First-principles data

crystal & symmetry & system & theory & remark & E_surf [J/m2] & lab value \\
\hline
Cs2NaBr3(11-20) surface & P-3m1 & d_slab = 4.7 Å & PET-OMat-S (machine-learned potential) & - & 0.1 & - \\
YRu2P2(100) surface & I4/mmm & d_slab = 8.0 Å & PBEsol & - & 2.1 & - \\
MoSi2-type Ti2Zn & I4/mmm & (001) surface, 21.4 Å film & LDA & doubtful: it includes the strain energy of another functional's geometry & 2.6 & - \\
PdTe2 & P-3m1 & (10-10) surface, 14.2 Å film & PBE & - & 0.4 & - \\
marcasite-type RuP2(110) surface & Pnnm & d_slab = 7.7 Å & PBEsol & - & 2.0 & - \\
NiS2(001) surface & Pnma & d_slab = 11.1 Å & PBE & - & 0.3 & - \\
ZrVP(100) surface & Pnma & d_slab = 9.8 Å & revPBE & doubtful: it includes the strain energy of another functional's geometry & 2.3 & - \\
Ba2N(11-20) surface & R-3m & d_slab = 3.9 Å & LDA & - & 0.5 & - \\
Bi2O2S(100) surface & I4/mmm & d_slab = 7.6 Å & LDA & - & 0.7 & - \\
Pd5PtGe3(010) surface & Amm2 & d_slab = 17.3 Å & PBEsol & - & 1.5 & - \\
MgZn2O3(010) surface & Imm2 & d_slab = 4.8 Å & MACE-MPA-0+D3(BJ) (machine-learned potential) & - & 1.3 & - \\
chalcopyrite BeSiN2(110) surface & - & d_slab = 10.1 Å & rSCAN & doubtful: it includes the strain energy of another functional's geometry & 2.7 & - \\
InSn(110) surface & P4/mmm & d_slab = 4.7 Å & r²SCAN & - & 0.5 & - \\
NaBiSe2(001) surface & Fd-3m & d_slab = 6.0 Å & LDA & doubtful: it includes the strain energy of another functional's geometry & 0.3 & - \\
Ni2Ge & Pnma & (001) surface, 3.6 Å film & PBE & - & 1.5 & - \\
NaMoO2(11-20) surface & R-3m & d_slab = 8.5 Å & LDA & doubtful: it includes the strain energy of another functional's geometry & 1.6 & - \\
HfWTe8(100) surface & P422 & d_slab = 6.5 Å & PBE & doubtful: it includes the strain energy of another functional's geometry & 0.1 & - \\
WCr2Si6 & C222 & (001) surface, 12.8 Å film & r²SCAN & doubtful: it includes the strain energy of another functional's geometry & 2.0 & - \\
Ag & Fm-3m & (111) surface, 9.6 Å film & PBE & - & 0.8 & Ag (Fm-3m): mean surface energy = 1.14 J/m² (crystal-vapor) \\
InGa2P2Sb & P3m1 & (11-20) surface, 8.1 Å film & PBEsol & - & 0.4 & - \\
BaSrCuO3 & Imm2 & (010) surface, 6.0 Å film & PBEsol & - & 1.0 & - \\
Ta2W2Mo & Cm & (010) surface, 9.0 Å film & r²SCAN & - & 3.1 & - \\
ordered Hf0.5Zr0.5Se2(11-20) surface & R-3m & d_slab = 7.5 Å & PBE & - & 0.3 & - \\
FeS(001) surface & Pnma & d_slab = 11.1 Å & MACE-MPA-0 (machine-learned potential) & - & 0.4 & - \\
AgSn2 & I4/mmm & (110) surface, 11.4 Å film & PBE & - & 0.5 & - \\
GeSiCSn(11-20) surface & P3m1 & d_slab = 5.6 Å & PET-OMat-S (machine-learned potential) & - & 0.9 & - \\
InTaO2S2(100) surface & Cmmm & d_slab = 6.8 Å & PBE & - & 0.6 & - \\
Zr2NiZnAl2(010) surface & C2/m & d_slab = 5.7 Å & vdW-DF-C09 & doubtful: it includes the strain energy of another functional's geometry & 2.2 & - \\
PbSnO2(11-20) surface & R3m & d_slab = 7.6 Å & PBE & - & -0.2 & - \\
ordered GaP0.5Sb0.5(11-20) surface & R3m & d_slab = 6.2 Å & SevenNet-0 (machine-learned potential) & - & 0.4 & - \\
SnGe2Se3(11-20) surface & P3m1 & d_slab = 4.0 Å & PBE & doubtful: it includes the strain energy of another functional's geometry & 0.1 & - \\
β-brass (CuZn) & - & (110) slab, d_slab = 8.2 Å & MACE-MPA-0 (machine-learned potential) & - & 1.0 & - \\